Simulation summary

(110)-oriented tetragonal AuCu4 surface (space group I4/mmm, #139), 7.7 Å film by hybrid DFT (HSE06) => density of electronic states g(E) within roughly 0.2 eV on either side of the Fermi level 0.224 states/eV per atom
(11-20)-oriented rhombohedral Ba3As surface (space group R-3m, #166), 6.9 Å film by MS-PBEl => density of electronic states g(E) within roughly 0.2 eV on either side of the Fermi level 0.885 states/eV per atom
MgCoGa2 (space group P21/c), (010) surface, 10.7 Å film by hybrid DFT (HSE06) => density of electronic states g(E) within roughly 0.2 eV on either side of the Fermi level 0.334 states/eV per atom
(10-10)-oriented rhombohedral TaW6 surface (space group R-3, #148), 3.4 Å film by hybrid DFT (HSE06) => density of electronic states g(E) within roughly 0.2 eV on either side of the Fermi level 0.717 states/eV per atom